Calculations on La3C2 in P-3m1 with MACE-MPA-0 (machine-learned potential) yield a mean atomic volume of 25.7 A^3/atom.